r2SCAN+U gives NaVO(AsO$_4$) (space group P2$_1$/c) an electron effective mass of 3.70 m_e.
r2SCAN gives NdP5O14 (space group Pmna) an electron effective mass of 0.58 m_e.
r2SCAN+rVV10 gives C18H10Cl2N2O (space group P-1) an electron effective mass of 7.50 m_e.
r2SCAN+rVV10 predicts that Ba2ScAlTe5 (space group Cmc21) has an electron effective mass of 0.56 m_e.
r2SCAN+rVV10 predicts that CsGeH (space group P2$_1$/m) has an electron effective mass of 0.24 m_e.
r2SCAN gives KTlHgF$_6$ (space group P312) an electron effective mass of 0.71 m_e.
r2SCAN+rVV10 predicts that TlBaPS$_4$ (space group P2$_1$/m) has an electron effective mass of 0.63 m_e.
r2SCAN+rVV10 predicts that Cd$_3$Te$_2$S (space group P3m1) has an electron effective mass of 0.12 m_e.
r2SCAN+rVV10 gives Cs2(O2)Br (space group C2/m) an electron effective mass of 31.00 m_e.
r2SCAN predicts that BaAl$_2$Si$_2$O$_8$ (barium aluminosilicate) (space group P$\bar{3}$m1) has an electron effective mass of 0.58 m_e.
r2SCAN+rVV10 gives C$_{14}$H$_{18}$MgO$_6$ (space group P2$_1$/c) an electron effective mass of 6.20 m_e.
r2SCAN+rVV10 predicts that C$_{17}$H$_{11}$MnN$_5$S$_2$ (space group C2/c) has an electron effective mass of 1.80 m_e.
r2SCAN predicts that TaSbO$_5$ (space group C2/c) has an electron effective mass of 0.70 m_e.
r2SCAN+rVV10 gives C14H10F6N2 (space group P-1) an electron effective mass of 11.00 m_e.
r2SCAN predicts that CaAgTeF (space group P4/nmm) has an electron effective mass of 0.29 m_e.
r2SCAN gives BiGa$_2$SbO$_8$ (space group Cmmm) an electron effective mass of 0.19 m_e.
r2SCAN+rVV10 predicts that AlSiS (space group R-3m) has an electron effective mass of 0.60 m_e.
r2SCAN+U gives Ca$_2$VWO$_6$ (space group I4/m) an electron effective mass of 4.20 m_e.
r2SCAN predicts that CuTi(PO$_4$)$_2$ (space group P2$_1$/m) has an electron effective mass of 38.00 m_e.
r2SCAN predicts that BaSrPuN$_3$ (space group C2/c) has an electron effective mass of 2.80 m_e.
r2SCAN gives CaY$_2$F$_8$ (space group P4/mmm) an electron effective mass of 2.40 m_e.
r2SCAN+rVV10 predicts that Ba$_2$BiBr (space group R$\bar{3}$m) has an electron effective mass of 0.41 m_e.
r2SCAN predicts that BaTi$_2$O$_5$ (barium dititanate) (space group C2) has an electron effective mass of 1.20 m_e.
r2SCAN predicts that Na2PtSe2 (space group Cmc21) has an electron effective mass of 0.58 m_e.